DFT results

Pd2In3 (P-3m1) by r²SCAN+D3(BJ) => DOS near E_F (about ±0.4 eV) 0.265 states/eV per atom
Sc5N4 (R-3m, no. 166) by DFT-PBEsol => DOS near E_F (about ±0.4 eV) 0.314 states/eV per atom, arithmetic mean of the Voigt and Reuss shear moduli 96.56 GPa, Young's modulus (Voigt–Reuss–Hill average) 239.3 GPa, C11 348.0 GPa, C12 83.45 GPa, C13 61.56 GPa
IrAl3 (P63/mmc), Ga substituting for Al (11-fold site), 1.85% Ga by DFT-PBEsol => DOS near E_F (about ±0.4 eV) 0.230 states/eV per atom
Hf2MnCo3 (R-3m), Ru substituting for Co, 1 in 12 by DFT-r2SCAN => DOS near E_F (about ±0.4 eV) 0.785 states/eV per atom, spin polarization ratio near the Fermi energy -28.04 %, maximum local spin moment 2.899 μB